Simulation summary

- In₈TeS₂Se₅, neutral selenium-on-sulfur antisite (Se_S) (site 2 of 2) in a sheet, periodic cell with 32 atoms: HSE (remark: doubtful) EA 4.04 eV
- GaAuTe₃ (space group P1̄, No. 2): GGA-PBEsol length of lattice vector a 6.623 Å, unit-cell parameter b 6.968 Å, cell parameter along the c axis 7.080 Å, mass density 7.478 g/cc, average nearest-neighbor distance 2.641 Å, separation of the closest pair of atoms 2.614 Å
- YPd2Al (space group P63/mmc), neutral Y-on-Al antisite, 32-atom cell, from the pure elements: AM05 (remark: doubtful: it includes the strain energy of another functional's geometry) E_form 0.77 eV
- FeK₂O₆I (space group Fm3̄m, No. 225), neutral missing iodine atom (V_I), periodic cell with 40 atoms: rMS-RPBEl (remark: not the ground state; doubtful: the moment doesn't fit the electron count, so bands are partly filled on this k-mesh) total magnetic moment per cell 13.67 μ_B, largest local magnetic moment (spin contribution) 4.049 μ_B
- ordered In₀.₆₂₅Al₀.₃₇₅Sb (space group Cm, No. 8), neutral interstitial antimony (Sbᵢ), 48-atom cell, chemical potentials of the pure elements: SCAN+rVV10 (remark: doubtful: it includes the strain energy of another functional's geometry) E_form 2.40 eV
- Ga2Al2BP5 (space group Cm): GFN1-xTB (tight binding) Hill-averaged shear modulus GH 40.62 GPa, Hill-averaged Young's modulus 104.0 GPa, ω_max(Γ) of the simulation cell 562.5 1/cm, polycrystalline Poisson's ratio ν (Hill average) 0.281, empirically predicted hardness HV 6.133 GPa, speed of sound (longitudinal, polycrystalline) 6.648 km/s
- Pt₂TiMgSr(100) slab (space group I4̄m2, No. 119), film 8.5 angstroms in thickness: r²SCAN E_surf 1.21 J m-2
- InCdPSe (space group R3m, No. 160): HSE V/N 27.2 Å3/atom
- NbTaRb₆Se₆Te₂ (space group Cm, No. 8): r²SCAN formation energy -1.25 eV atom⁻¹
- MnSb₂(001) slab (space group Pa3̄, No. 205), film 6.5 angstroms in thickness: r²SCAN (remark: doubtful) work function 4.83 eV
- Pb6Se5Te (space group C2/m), (010) surface, 13.1 Å film: HISS calculated smallest valence-to-conduction band gap at the same k-point 1.636 eV
- In3Ga5Se4S4 (space group Pm), sheet, 1 layer: r²SCAN+D3(BJ) energy of cleavage 0.25 J m-2